Simulation summary

Q: What does r2SCAN give for an O atom (bonded to 1 In and 2 Ga; 3.56 Å from the defect) at interstitial H (charge +1; as a hydroxyl; nearest metals In at 2.8 Å, Zn at 2.9 Å, In at 3.0 Å, Zn at 3.0 Å and In at 3.1 Å) in amorphous InGaZnO4 of low density (5.24 g/cm³) (remark: not checked against measurements; a learned potential made the glass; includes a lasting rearrangement of the glass; without the cell's charged background, about 0.2 eV higher per unit of positive charge; with the core hole its sign may differ)?
A: The initial-state O 1s binding-energy shift (relative to its element's mean in the defect-free film) is 0.00 eV and the initial-state O 1s binding-energy shift (relative to the same atom without the defect) is -0.04 eV.